According to RPBE//r2SCAN+rVV10, the reaction H(surface) + 1/2 Cl2(g) → Cl(surface) + 1/2 H2(g) on H-terminated 4H-SiC(000-1) (one H per top C) with 1.0 H per nm² replaced by Cl (0.98 nm² surface cell) (remark: r2SCAN+rVV10 missed its lab check on metals; on the hexagonally stacked one of this polytype's two terraces) has an avg. reaction energy, zero to current coverage of 0.05 eV. At the r2SCAN+rVV10 level, the reaction Cl(g) → Cl(surface) on initially bare GaN(10-10), after adsorbing 2.0 Cl per nm² (0.99 nm² cell) (remark: not checked against measurements) shows an avg. reaction energy, zero to current coverage of -3.06 eV.